First-principles data

Compound; System; Method; Remark; Initial-state Ti 2p binding-energy shift caused by the defect (mean over 2 atoms 2.1 Å from the defect's centre) [eV]; Initial-state Ti 2p binding-energy shift caused by the defect (mean over 2 atoms 2.2 Å from the defect's centre, the lower in value of 2 sorts there) [eV]; Initial-state Ti 2p binding-energy shift caused by the defect (one atom 2.2 Å from the defect's centre, the higher in value of 2 sorts there) [eV]; Initial-state N 1s binding-energy shift caused by the defect (one atom 2.7 Å from the defect's centre) [eV]; Initial-state Ti 2p binding-energy shift caused by the defect (one atom 2.8 Å from the defect's centre) [eV]; Initial-state N 1s binding-energy shift caused by the defect (mean over 4 atoms 2.9 Å from the defect's centre) [eV]
TiN(001)/a-ZrO2/TiN(001) MIM structure with 5.2 added oxygen atoms per nm²; "interstitial O (2.3 Å into the electrode from the electrode's outer plane; nearest its centre are O at 0.0 Å, Ti at 2.1 Å and Ti at 2.1 Å) in a stack"; PBEsol on r²SCAN geometries; "atoms' shifts narrowly missed their lab check; one small model of the interface; includes a wider rearrangement of the stack; atoms move off their sites"; 0.14; 0.03; 0.11; 0.79; -0.26; 0.06